PET-OMat-S (machine-learned potential) predicts that CaGe2PtSi (space group I4mm) (+2.4% biaxial strain in the (110) plane) has a softest optical mode frequency at q = 0 (negative if unstable) of 82.32 cm^-1.

r2SCAN predicts that CuNbNi6 (space group Cmmm) (at 2 GPa) has a softest optical mode frequency at q = 0 (negative if unstable) of 90.25 cm^-1.

vdW-DF3-opt1 gives B19 MoRh (space group Pmma) a softest optical mode frequency at q = 0 (negative if unstable) of 75.83 cm^-1.

HSE06 gives CSi7 (space group Amm2) a softest optical mode frequency at q = 0 (negative if unstable) of 97.33 cm^-1.